Simulation summary

VNbO4 (Pmc21); DFT-HSE06 (remark: doubtful: it includes the strain energy of another functional's geometry); enthalpy of mixing ΔH_mix from the Pnma end members VO2 and NbO2 -226.0 meV per atom